Calculated properties

| Compound | Space group | System | Method | Remark | Result |
|---|---|---|---|---|---|
| FeNb$_2$S$_6$ | Cm | -1.6% strain applied along the [010] axis | r2SCAN+rVV10 | doubtful | average electron effective mass 0.96 mₑ |
| As$_6$C$_6$Mn$_2$Ru | P$\bar{3}$1m | - | DFT-PBEsol | not the ground state; doubtful: the gap is so narrow that the bands may be inverted | average electron effective mass 0.53 mₑ |
| pyrite-type GeN2 | Pa-3 | +1% biaxial strain in the (001) plane | MGGAC | - | average electron effective mass 0.52 mₑ |
| Ag$_8$P$_2$Sb | C2/m | - | DFT-r2SCAN | - | V/N 18.9 Å3/atom |